Simulation summary

- Zr4N [Cmce]: r²SCAN Zr rms displacement from equilibrium along a, ⟨u_a²⟩^(1/2), at 298 K 0.069 Å, Zr rms displacement from equilibrium along b, ⟨u_b²⟩^(1/2), at 298 K 0.067 Å, root-mean-square displacement of zirconium along the c axis at 298 K 0.069 Å, N rms displacement from equilibrium along a, ⟨u_a²⟩^(1/2), at 298 K 0.068 Å, N rms displacement from equilibrium along b, ⟨u_b²⟩^(1/2), at 298 K 0.072 Å, root-mean-square displacement of nitrogen along the c axis at 298 K 0.069 Å